Simulation summary

DFT-PBEsol gives Ta3RhPt2 (P4/mmm) a bulk resistivity × MFP, c direction of 11.47 10⁻¹⁶ Ω m², a Poisson's ratio (Voigt–Reuss–Hill average) of 0.309, a longitudinal wave velocity of the polycrystalline aggregate of 4.820 km s⁻¹, a transverse elastic wave velocity in the polycrystal of 2.532 km s⁻¹ and an elastic-constant Debye temperature TD of 336.6 K.
mBEEF gives NbRb2SeBr3Cl2 (Fmm2) a calculated direct gap Eg,dir of 1.769 eV.
DFT-PBEsol gives AlIrS (Pmn21) a harmonic average of the effective mass of holes over crystal directions of 0.436 m_0, an arithmetic mean of the Voigt and Reuss shear moduli of 81.01 GPa, a Hill-averaged Young's modulus of 206.7 GPa, a Poisson's ratio (Voigt–Reuss–Hill average) of 0.276 and a longitudinal wave velocity of the polycrystalline aggregate of 5.477 km s⁻¹.
vdW-DF-cx predicts that ZnSi (Pnma) has a formation enthalpy of 0.22 eV per atom.